First-principles data

crystal  space group  system  functional  result
Mg3InN (magnesium indium nitride)  Pm-3m, #221  -  hybrid DFT (HSE06)  formation energy from the elements -0.3 eV atom⁻¹
Zr4ZnO2 (zirconium zinc oxide)  Cmcm, #63  -  DFT (r2SCAN)  formation energy from the elements -1.7 eV atom⁻¹
CaNi5Sb3 (calcium nickel antimonide)  Cmcm, #63  -  DFT (r2SCAN)  elongation of the equilibrium crystal shape 1.12; flatness of the Wulff construction 1.02; largest {hkl} Wulff area fraction 29 %; mean surface energy of the equilibrium morphology 1.027 J/m2; E_f of a 5 nm nanoparticle -0.194 eV atom⁻¹; equilibrium crystal shape (ECS) sphericity Ψ 0.95
Sc8Ti9PtB36 (scandium titanium platinum boride)  R-3m, #166  (0001) surface  DFT (r2SCAN)  surface energy 3.1 J/m2